Simulation summary

TiLuO3Cl [#12] was studied in optB86b-vdW, where its formation energy equals -3.3 eV per atom. Na2Si2O5 [#155] was studied in DFT (r2SCAN), where its formation energy equals -2.7 eV per atom. Experiment gives Na2Si2O5 (phase not stated) a formation enthalpy of -2470.1 kJ/mol, or -2.8445 eV/atom (298.15 K, solution calorimetry). IrRh3Ba2 [#166] was studied in r²SCAN+rVV10, where its formation energy equals -0.2 eV per atom. CsRhSe2 [R-3m] was studied in r²SCAN+rVV10, where its formation energy equals -0.8 eV per atom. Within r²SCAN+rVV10, VSbO4 [#141] is found to have a formation energy of -2.0 eV per atom. Within DFT (r2SCAN), SnSr3Se2S2 [#8] is found to have a formation energy of -1.9 eV per atom. Ti2Ba3GeO9 [#164] was studied in DFT (r2SCAN), where its formation energy equals -3.1 eV per atom. SrNaSCl [#123] was studied in optB86b-vdW, where its formation energy equals -2.1 eV per atom. Ba8CdTe3O18 [P21/c] was studied in DFT (r2SCAN), where its formation energy equals -2.4 eV per atom. Within DFT (r2SCAN), RbNbP2O8 [#15] is found to have a formation energy of -2.6 eV per atom. LiNH3Cl [#36] was studied in vdW-DF-cx, where its formation energy equals -0.9 eV per atom. When LiNH3Cl (phase not stated) is measured, the formation enthalpy is -121.1 kcal/mol, or -0.8752 eV/atom (single crystal). NiK2F4 [#139] was studied in r²SCAN+U, where its formation energy equals -2.8 eV per atom. Within r²SCAN+rVV10, NaReO4 [I41/a] is found to have a formation energy of -2.0 eV per atom. In the lab, NaReO4 (I41/a) shows a formation enthalpy of -249.4 kcal/mol (298 K). Within DFT (r2SCAN), Zn2Rb3As3 [#38] is found to have a formation energy of -0.4 eV per atom. ZrHfBr4Cl2 [#12] was studied in r²SCAN+rVV10, where its formation energy equals -1.7 eV per atom. Th9Y6P16 [#166] was studied in DFT (r2SCAN), where its formation energy equals -1.7 eV per atom.